Computed values

Q: What does a mean-field microkinetic model on optB88-vdW//rev-vdW-DF2 (worse than guessing on published processes) give for Co growth on Co(0001) by thermal ALD from the amidinate Co(Me-amd)2 and then HCHO (doses: 10 Pa for 2 s then 100 Pa for 10 s, with 5 s purges, Me-amd: N,N'-dimethylacetamidinate) (remark: this model missed its lab check; the model has no sink for the precursor's carbon, so any that stays limits growth; saturation is unsure, as dense layers rebuild the surface; no growth of Co, with solid C favoured; that may be false, as this functional puts deposition too far uphill)?
A: The net growth per cycle (GPC) of Co at 100 °C is 0.00 atoms/nm², the net growth per cycle (GPC) of Co at 200 °C is 0.00 atoms/nm² and the net growth per cycle (GPC) of Co at 300 °C is 0.096 atoms/nm².

Task: estimate the result of a mean-field microkinetic model on r2SCAN+rVV10//rev-vdW-DF2 (worse than guessing on published processes) for thermal ALD, film: CoSi2, starting surface: CoSi2(111), Si-terminated, pulse sequence: Co2(CO)8, Si2H6 (doses: 10 Pa for 2 s then 100 Pa for 10 s, with 5 s purges) (remark: this model missed its lab check; growth from the precursor alone may be false; the model has no sink for the precursor's carbon, so any that stays limits growth; self-limited growth, with solid SiC favoured).
Answer: net growth per cycle (GPC) of Co at 200 °C 1.4 atoms/nm² and net growth per cycle (GPC) of Si at 200 °C 2.8 atoms/nm²